With r2SCAN+rVV10, we obtain for the reaction Ru(tmm)(CO)3 → Ru(tmm)(CO)2* + CO* (Ru(tmm)(CO)3 = tricarbonyl(trimethylenemethane)ruthenium) at a full inhibitor layer of acetylacetone (enol) (bound by Hacac → C5H7O2* + ½ H2; 2.5 per nm²) on bare Ru(0001) (1.57 nm² cell) (remark: the inhibitors move aside, over an unknown barrier) a Bader charge of the reacting C atom at the transition state of 0.63 e.

Calculations on the gas-phase ion-pair formation e⁻ + SnCl(NMe2)2 → Sn(NMe2)2⁺ + Cl⁻ + e⁻ with PBE0-D3(BJ)//ωB97X-D3(BJ) (remark: not checked against measurements) yield a thermochemical threshold energy at 0 K of 5.84 eV.

With DFT (r2SCAN), we obtain for Zn at the Si position in sinoite (Si2N2O) (charge -2, atom: O with 1 Si at 1.56 Å and 1 Zn at 1.88 Å, 1.9 Å from the defect) a Bader charge of O (ground state) of -1.52 e and a change in the Bader charge of O (from the perfect crystal) of 0.13 e.

Calculations on a Ga atom (bonded to 4 O; 2.28 Å from the defect) at interstitial H (charge -1; as a hydroxyl; nearest metals Ga at 2.3 Å, In at 2.5 Å, Ga at 2.6 Å, In at 2.8 Å and Ga at 2.9 Å) in a-InGaZnO (In:Ga:Zn = 1:2:1) with LAK on r2SCAN geometries (remark: such values missed their lab check; a learned potential made the glass; it may ionize in a larger cell; metals trap two of the electrons, and in HSE06 such forms are almost never as stable as charge +1; includes a lasting rearrangement of the glass) yield a quadrupole coupling C_Q of ⁷¹Ga of -22.2 MHz.

With rev-vdW-DF2, we obtain for the reaction SiF* + H* → HF* + Si* on Si-terminated CoSi2(111) (remark: this method missed its lab check) an activation barrier from the separately adsorbed reactants of 2.14 eV.

Calculations on a surface P atom (bonded to H and 3 In; 0.4 Å below the adsorbate-free surface's top heavy atom) beside reacted HBr (split into Br (on In) and H (on P)) on clean InP(110) (coverage 0.68 × 10¹⁴ cm⁻²) with HSE06 ΔSCF on r2SCAN+rVV10 geometries (remark: its lab check passed, but had no case like this; other products may be lower) yield a core-level P 2p3/2 binding energy (from the vacuum level of the adsorbate-free surface, calibrated to one measured line) of 134.21 eV and a core-level P 2p3/2 binding-energy shift (relative to the substrate's own line) of 0.87 eV.

Calculations on tetrakis(dimethylamido)hafnium adsorbed on a full inhibitor layer of butanethiol (bound by BuSH → C4H9S* + H*; 5.1 per nm²) on bare TiSi2 (C54) (001) (simulation cell cross-section 1.57 nm²) with transition-state theory on optB88-vdW//r2SCAN+rVV10 (remark: not checked against measurements; the slab has a lower form; with estimated vibrations) yield a log10 of the rate constant of molecular desorption in s⁻¹ (150 °C) of 11.1 and a log10 of the rate constant of molecular desorption in s⁻¹ (250 °C) of 12.7.

With r2SCAN+rVV10, we obtain for tetrakis(dimethylamido)hafnium adsorbed on a full inhibitor layer of ethanol (bound by EtOH → C2H5O* + ½ H2; 6.7 per nm²), less one molecule per cell, on bare tungsten(110) (simulation cell cross-section 1.48 nm²) (remark: the reference layer relaxed to a lower form) a shortest distance from the molecule's N to an inhibitor's H of 2.54 Å, a height of the precursor's Hf above the undisturbed layer's top heavy atom of 3.5 Å and a net Bader charge of the adsorbed molecule of 0.02 e.

Calculations on SiCl adsorbed on the Co(0001) surface with rev-vdW-DF2 (remark: some starts fell apart, so it may be short-lived) yield a net Bader charge on the adsorbate of 0.29 e, a work function change on adsorption (one adsorbate per 0.85 nm²) of 0.03 eV and a highest harmonic wavenumber of the adsorbate of 592 cm-1.

Calculations on an O atom (bonded to 2 In and 1 Ga; 3.68 Å from the defect) at an O vacancy (charge +2; the missing O was bonded to 3 In and 1 Zn; nearest metals In at 2.4 Å, In at 2.6 Å, Zn at 2.8 Å, In at 3.2 Å and Zn at 3.3 Å) in amorphous InGaZnO4 of low density (5.24 g/cm³) with DFT (r2SCAN) (remark: not checked against measurements; a learned potential made the glass; includes a lasting rearrangement of the glass; without the cell's charged background, about 0.2 eV higher per unit of positive charge; with the core hole its sign may differ) yield an initial-state O 1s binding-energy shift (relative to its element's mean in the defect-free film) of 0.32 eV and an initial-state O 1s binding-energy shift (relative to the same atom without the defect) of 0.07 eV.

With LAK + Landauer transport, we obtain for O at the Σ11 (113)[1-10] symmetric tilt grain boundary in fcc Cu (interstitial solute, areal density 4.72 nm⁻²) (remark: the same calculation in r2SCAN missed its lab check on pure metals' clean boundaries; may not be converged) a specific resistance added to the clean boundary's of 0.626 fΩ m², a specific resistance of 0.693 fΩ m², a mean electron reflection probability of 43.9 % and a Landauer conductance per area of 0.6344 ×10¹⁵ S/m².

Calculations on the (111) twin grain boundary in monoclinic HfO2 with DFT (r2SCAN) yield a shortest Hf-Hf distance of 3.25 Å, a shortest Hf-O distance of 1.97 Å and a shortest O-O distance of 2.42 Å.